DFT results

Crystal, Space group, System, Theory, Remark, Result
aqueous [Sb(HO2)2(OH)4]⁻, -, "octahedral, singlet, ligand bound by 2 O, protonated at O ×2; ligand, in any protonation state: peroxide", B3LYP-D4/C-PCM with no outer waters, -, O-H bond length of the most positive H 0.975 Å; zero-point energy 228.0 kJ/mol; coordination number of Sb 6
α-quartz SiO2, P3221, "interstitial Au, charge 0, spin 1/2, about C1 symmetry, nucleus: O with 2 Si at 1.61 to 1.62 Å, 3.1 Å from the atom with the most spin", r2SCAN on HSE06 geometries, this charge is never the stable one, quadrupole coupling eQVzz/h of ¹⁷O -5.29 MHz; net spin on the atom (in its Voronoi cell) 0.019 electrons
an isolated pair of neutral Be and W atoms, -, "lowest electronic state found, head-on collision, by centre-of-mass energy", scalar-relativistic LDA, not checked against measurements, distance of closest approach (at 300 eV) 0.577 Å; distance of closest approach (at 1000 eV) 0.3858 Å; distance of closest approach (at 3000 eV) 0.247 Å
NaCl-type MgO with 4 Be substituted for Mg per 16 formula units, -, "one quasi-random cell, (001) film at -1% biaxial strain, space group P1, pseudocubic axes a ≤ b, single domain at 0 K and fixed strain", r2SCAN+rVV10 with PBEsol's Born charges and ε∞, "not checked against measurements; r2SCAN+rVV10 missed a lab check of how strain shifts anatase's soft mode; r2SCAN+rVV10 misses the rise in permittivity seen in real (Be,Mg)O films", "polarization induced by 1 MV/cm (normal to the film, in the softer sense) 0.86 μC/cm²; energy density stored at 1 MV/cm (normal to the film, in the softer sense) 0.44 J/cm³"
CsCl-type OsAl, -, -, RPBE, not checked against measurements, product ρλ of resistivity and mean free path (constant mean free path) 5.69 ×10⁻¹⁶ Ω m²
the reaction Mo(C2H5)Cp2Cl* → MoCp2Cl* + C2H5* on Mo(110), -, -, RPBE//rev-vdW-DF2, "a lower path, on which other bonds change too, may exist", activation barrier from the adsorbed reactant 0.92 eV
pre-reaction complex for the gas-phase abstraction reaction IrCl3 + SiH3 → IrCl2 + SiH3Cl, -, spin multiplicity 4, ωB97X-D3(BJ), -, entropy at 298 K and 1 bar relative to the separated reactants -146.0 J/(mol K); Ir-Si distance (additional bond between the two reactants) 2.37 Å; Ir-Si Mayer bond order (additional bond between the two reactants) 0.90; total Hirshfeld charge on the first reactant's atoms -0.12 e; net spin population on the first reactant's atoms 3.01
t-Hf0.25Zr0.75O2:Y (P42/nmc) with 12.5% Y on the cation sublattice and 3.12% charge-compensating V_O on the O sublattice, -, "σ = 0, single SQS configuration, Zr21Hf7Y4O62", HSE, "not checked against measurements; the tetragonal cell is distorted, and is tetragonal only on average", shortest edge of the pseudocubic cell 5.121 Å; middle edge of the pseudocubic cell 5.122 Å; longest edge of the pseudocubic cell 5.150 Å
ferroelectric LiNbO3, R3c, "Al substituting for Li (AlLi), Δμi = 0 for all elements, relative to the elemental phases", rev-vdW-DF2 with HSE06 band edges, not checked against measurements, formation energy with Fermi level in mid gap -3.15 eV; most stable charge with Fermi level in mid gap 2 e
amorphous indium gallium zinc oxide with an atomic ratio of In:Ga:Zn = 1:3:2, -, "O atom (bonded to 2 Ga; 2.95 Å from the defect) at interstitial H (charge -1; as H on metal; nearest metals Ga at 1.5 Å, Zn at 2.6 Å, Ga at 3.0 Å, Ga at 3.0 Å and Ga at 3.1 Å)", HSE06 on r2SCAN geometries, "such values missed their lab check; a learned potential made the glass; usually not the lowest form at this charge; the sign means little, as η is near 1", quadrupole coupling C_Q of ¹⁷O -5.52 MHz
non-crystalline In-Ga oxide of metal composition In:Ga = 3:1, -, "Ga atom (bonded to 5 O; 3.20 Å from the defect) at interstitial H (charge +1; as a hydroxyl; nearest metals In at 2.4 Å, Ga at 2.6 Å, In at 2.7 Å, In at 2.9 Å and Ga at 3.2 Å)", r²SCAN, such values missed their lab check; a learned potential made the glass, quadrupole coupling C_Q of ⁷¹Ga 23.1 MHz; field-gradient asymmetry η 0.81
Ti6 cluster adsorbed on clean MgO(100), -, energetically best mounded or standing shape, r2SCAN+rVV10, the program warned about an electronic state, shortest Ti-Ti distance within the cluster 2.40 Å; shortest distance to a surface O atom 2.00 Å; net Bader charge on the cluster 0.10 e; net Hirshfeld spin moment on the cluster 2.1 μB; adhesion energy against the free cluster frozen in this shape (positive if bound) 5.50 eV